According to GGA-PBEsol, CrMn₂Ni in P4/mmm, No. 123 (remark: doubtful) has a net magnetization of 1.05 μB/atom.
According to r²SCAN, the (10-10) surface of TaCrAlC in P63mc (5.1 Å film) (remark: doubtful: differences from other cells or methods may come from unequal k-meshes, smearings or other settings) has a highest spin magnetic moment among all atomic sites of 2.595 Bohr magnetons.
According to optB88-vdW, MgTiPdIn in P4mm, No. 99 has a DOS near E_F (about ±0.4 eV) of 0.819 states/eV per atom.
According to HSE, a (110) slab of zinc-blende BePo (12.3 Å film) has a valence band maximum below the vacuum level of 5.11 eV.
At the rVV10 level, Hf2SiAsTe2 in P-4m2 shows a DOS near E_F (about ±0.2 eV) of 0.241 states/eV per atom, a modulus of rigidity (Hill average) of 31.57 GPa, a VRH-averaged elastic modulus E of 77.61 GPa, a second-order elastic constant C11 of 144.5 GPa, a second-order elastic constant C12 of 38.27 GPa and a second-order elastic constant C13 of 21.38 GPa.
According to GGA-PBEsol, Lu incorporated on the Ti sublattice (Lu_Ti) in TiCoSi in P31m, No. 157 (1 in 9) has a ΔE_sub of 0.79 eV.
At the r²SCAN level, a (101) slab of CoNi₄ in I4/m, No. 87 (8.8 Å film) shows a DOS near E_F (about ±0.2 eV) of 1.081 states/eV per atom, an electron spin polarization in an energy window around E_F of -75.41 % and a highest spin magnetic moment among all atomic sites of 2.065 Bohr magnetons.
According to MS0, a neutral Ir self-interstitial (Irᵢ) in Sr₂IrPt₃Al₄ in P-4m2, No. 115 (30-atom cell) (remark: doubtful: a label or description may not fit the structure that was computed) has a DOS near E_F (about ±0.4 eV) of 0.418 states/eV per atom.
According to r²SCAN, a (110) slab of Co₂NiGa₃ in P4/mmm, No. 123 (5.9 Å film) has a work function Φ of 4.85 eV.
At the HSE level, a (10-10) slab of Hf₃PtCu₂Zn₃ in P-62m, No. 189 (17.7 Å film) shows a DOS near E_F (about ±0.2 eV) of 0.611 states/eV per atom.
According to v2-sregTM, LaZnAl in P4/nmm, No. 129 has a DOS near E_F (about ±0.4 eV) of 0.785 states/eV per atom.
At the r2SCAN+rVV10 level, SrCrMn2F8 in Cmmm (remark: not the ground state) shows a calculated band gap of 0.81 eV.
At the r²SCAN level, Te incorporated on the Ta sublattice (Te_Ta) in trirutile Ta₂VO₆ (25% Te) (remark: not the ground state) shows a cell length a of 4.746 Å, a unit-cell parameter c of 9.449 Å, an average bond length at the dopant site (6 nearest neighbors) of 2.171 Å and a ΔV_atom/V_atom of 2.597 %.
According to TASK, Hf incorporated on the Ta sublattice (Hf_Ta) (site 3 of 3) in Ta₅Mo in C2/m, No. 12 (1 in 20) has a DOS near E_F (about ±0.4 eV) of 0.961 states/eV per atom.
According to LDA, a (010) slab of BiIn₃S₆ in P2₁/m, No. 11 (5.8 Å film) (remark: doubtful: it includes the strain energy of another functional's geometry) has a surface energy σ of 0.74 J/m^2.
At the HISS+SOC level, Ag2CdSiS3Se in Cm shows a calculated band gap of 2.32 eV.
At the BEEF-vdW level, Hf incorporated on the Ti sublattice (Hf_Ti) in CaTiSb₂ in R-3m, No. 166 (14.3% Hf) shows a DOS near E_F (about ±0.4 eV) of 0.486 states/eV per atom.
At the r2SCAN+SOC level, a (110) slab of Zr₃RhN in Cmcm, No. 63 (9.4 Å film) shows a work function Φ of 3.28 eV.
According to r²SCAN, Sn substituting for As (site 1 of 3) in ScAs3S6 in P21/m (1 in 12) has a calculated E_LUMO − E_HOMO of 0.000 eV.
According to rVV10, a sheet of HfTiV2Se8 in C2/m (1 layer) has a formation energy of -0.78 eV atom⁻¹.
According to mBEEF, RuIr₃ in P4/mmm, No. 123 has a calculated band gap of 0.00 eV.
According to HSE, Zr₇C₃N₄ in Cm, No. 8 has a DOS near E_F (about ±0.4 eV) of 0.188 states/eV per atom.
At the GGA-PBEsol level, Sc₆Ru₅Ag in Immm, No. 71 shows a calculated band gap of 0.00 eV.
At the HSE level, a neutral As vacancy (site 4 of 4) in Ga6NAs4Sb in Cm (36-atom cell, from the pure elements) (remark: doubtful: it includes the strain energy of another functional's geometry) shows a formation energy E_f of 2.72 eV.